Crystal; Symmetry; System; Theory; Remark; Isotropic ¹¹⁵In hyperfine coupling a [MHz]; Axial ¹¹⁵In hyperfine coupling b (A∥ = a + 2b) [MHz]
InGaZnO4 (indium gallium zinc oxide); P2/m; v_O–N_O pair, Ga and Zn ordered in rows, charge 0, spin 1/2, on the O site with 2 Ga and 2 Zn at a mean 1.99 Å and the O site with 2 Ga and 2 Zn at a mean 2.03 Å, about C1 symmetry, nucleus: In with 6 O at 2.16 to 2.24 Å, 4.85 Å from the atom with the most spin; HSE06 hybrid DFT; "this charge is never the stable one; the isotropic part lacks core polarization"; 41.2; 0.51
bixbyite In2O3; Ia-3; H_i–F_i pair, charge +1, spin 1/2, about C1 symmetry, nucleus: In with 6 O at 2.09 to 2.24 Å, 2.24 Å from the atom with the most spin; r2SCAN on HSE06 geometries; "the defect's images may have set the spin's place; the isotropic part lacks core polarization"; -231; -2.76